Computed values

When a free-standing (011) film of 8 cation layers cut from polar orthorhombic (Pca21) HfO2 (polar axis c, with 1 × (F⁻ added on the positive face and H⁺ added on the negative face) per 37 Å² cell) is calculated with one-shot HSE06 on r2SCAN+rVV10 orbitals and geometries (remark: not checked against measurements; rough, as the bare film leaves this phase), the HF adsorption energy per pair of charges placed on the faces, relative to the clean slab (negative if exothermic) is -1.478 eV. We ran PBEsol on r2SCAN+rVV10 geometries on an unsupported (011) nanosheet comprising 8 cationic layers of orthorhombic Pbcn-ZrO2 (indexed with a = 5.0 Å, b = 5.6 Å, c = 5.2 Å, coverage of 2 H2O per 38 Å² on each surface) (remark: the same calculation in r2SCAN+rVV10 missed its lab check; the Pbcn crystal isn't quite a minimum; it may have no barrier to the lower form; rough, as the bare film leaves this phase; only metastable) and found that its binding energy per adsorbed H2O relative to the pristine film (negative for favorable binding) is -1.358 eV. We ran LDA on r2SCAN+rVV10 geometries on an isolated slab with 4 metal-atom layers built from bulk ferroelectric Pca21 Hf0.5Zr0.5O2 in the (001) orientation (slab with 2 O replaced per side in a 26 Å² cell (2 F per replaced atom), c as the polar axis, Hf planes alternating with Zr planes, positive/negative faces defined as cut) (remark: not checked against measurements; the film left that phase as it relaxed, and what it became depends on the search; rough, as the bare film leaves this phase) and found that its reaction energy ΔE_r of the pristine film with HF, releasing H2O, per O replaced by 2 F (negative if favourable) is -2.733 eV.